Computed values

| crystal | symmetry | system | theory | distance between Ru and its nearest neighbor As in the +1 charge state [Å] | ruthenium displacement from the lattice site in the +1 charge state [Å] | distance between Ru and its nearest neighbor As in the 0 charge state [Å] | ruthenium displacement from the lattice site in the 0 charge state [Å] | distance between Ru and its nearest neighbor As in the -1 charge state [Å] | ruthenium displacement from the lattice site in the -1 charge state [Å] |
|---|---|---|---|---|---|---|---|---|---|
| luzonite Ga3AlAs4 | P-43m | Ru on Ga's site, an ordered alloy | HSE | 2.37 | 0.02 | 2.39 | 0.11 | 2.41 | 0.01 |